DFT results

| compound | symmetry | theory | maximum thickness-shear-mode (TSM) coupling coefficient k² [%] | largest effective transverse piezoelectric coefficient of a clamped film [C/m2] | maximum energy harvesting figure of merit [GPa] |
|---|---|---|---|---|---|
| Sr3P4 | Fdd2 | r2SCAN+rVV10 and r2SCAN | 0.1 | 0.13 | 0.1 |
| Zn4CoO5 | P3m1 | r2SCAN+U and PBEsol+U | 12.7 | 1.22 | 15.2 |
| stannite ZnCu2SiS4 | I-42m | r2SCAN | 0.3 | 0.12 | 0.2 |
| AlIrFeHf | F-43m | r2SCAN | 0.3 | 0.41 | 0.45 |
| ordered W0.75Mo0.25SeS | P-6m2 | r2SCAN+rVV10 and r2SCAN | 0.0 | 0.05 | 0.02 |
| chalcopyrite GaAgS2 | I-42d | r2SCAN | 5.1 | 0.35 | 1.5 |
| HgAl2S4 | I-4 | r2SCAN | 5.1 | 0.42 | 1.9 |
| defect chalcopyrite Ga2ZnS4 | - | r2SCAN | 0.5 | 0.15 | 0.3 |
| Fe2BiYO6 | R3 | r2SCAN+U and HSE06 | 7.5 | 0.98 | 2.9 |
| BaSb | P-62m | r2SCAN+rVV10 and r2SCAN | 0.1 | 0.05 | 0.03 |
| PdSi3P2 | P1 | r2SCAN | 0.7 | 0.34 | 0.55 |
| MoBaO3 | C2221 | r2SCAN+U and PBEsol+U | 0.6 | 0.31 | 0.53 |
| ordered AuSe0.5S0.5 | Cm | r2SCAN+rVV10 and r2SCAN | 1.5 | 0.17 | 0.28 |
| wurtzite MnSe | - | r2SCAN and HSE06 | 1.5 | 0.22 | 0.7 |
| YInAs2O8 | I-4m2 | r2SCAN | 0.1 | 0.08 | 0.08 |
| Sn2FeZnO6 | P1 | r2SCAN+U and HSE06 | 10.3 | 0.93 | 7.3 |
| Ga2GeTe | I-42d | r2SCAN+rVV10 and r2SCAN | 1.9 | 0.36 | 0.9 |
| BeCN2 | Cm | r2SCAN+rVV10 and r2SCAN | 2.7 | 0.45 | 3.8 |
| ordered Mg0.2Hg0.8S | I-4m2 | r2SCAN+rVV10 and r2SCAN | 11.2 | 0.77 | 3.8 |
| wurtzite-stannite CdCu2GeS4 | Pmn21 | r2SCAN | 1.2 | 0.30 | 0.9 |
| CaMg2WO6 | R3 | r2SCAN | 5.6 | 0.96 | 7.3 |
| TiZn2ON2 | Cmc21 | r2SCAN | 5.4 | 0.90 | 8.1 |
| Ag2ZnSnS4 | I-4 | r2SCAN | 6.4 | 0.39 | 1.8 |
| ordered W0.5Mo0.5Se2 | P-6m2 | r2SCAN+rVV10 and r2SCAN | 1.8 | 0.54 | 2.1 |
| ordered Hg0.5Cd0.5S | R3m | r2SCAN+rVV10 and r2SCAN | 9.2 | 0.67 | 3.3 |
| Sb2TeS2 | R3m | r2SCAN+rVV10 and r2SCAN | 13.2 | 6.25 | 12.7 |
| MoCrAlO6 | P42nm | r2SCAN+U and HSE06 | 1.5 | 0.62 | 1.9 |
| GaCdON | Pca21 | r2SCAN | 9.9 | 1.32 | 14.4 |
| VNbSrO6 | P3 | r2SCAN | 2.2 | 0.64 | 1.7 |
| Sr2MnAs2 | Cmc21 | r2SCAN+rVV10 and HSE06 | 8.2 | 0.71 | 3.9 |
| BaFe2(PO4)2 | P1 | r2SCAN+U and HSE06 | 2.9 | 0.43 | 2.1 |
| Ba4Sb2O | I4mm | r2SCAN+rVV10 and r2SCAN | 2.6 | 0.37 | 0.8 |